Computed values

When thermal ALD of PtSi on Si-terminated PtSi(011) (axes b < a < c) from Pt(MeCp)(CH3)3, then Si2Cl6, then H2 (doses: 10 Pa for 2 s then 100 Pa for 10 s then 100 Pa for 10 s, with 5 s purges) is calculated with a mean-field microkinetic model on optB88-vdW//rev-vdW-DF2 (worse than guessing on published processes) (remark: this model missed its lab check; growth from the precursor alone may be false; the model has no sink for the precursor's carbon, so any that stays limits growth; saturation is unsure, as dense layers rebuild the surface; no growth of PtSi, with solid C favoured; that may be false, as this functional puts deposition too far uphill), the net Pt gain per ALD cycle at a substrate temperature of 200 °C is 0.00 atoms/nm², the net Si gain per ALD cycle at a substrate temperature of 200 °C is 0.00 atoms/nm², the net Pt gain per ALD cycle at a substrate temperature of 300 °C is 0.00 atoms/nm² and the net Si gain per ALD cycle at a substrate temperature of 300 °C is 0.00 atoms/nm².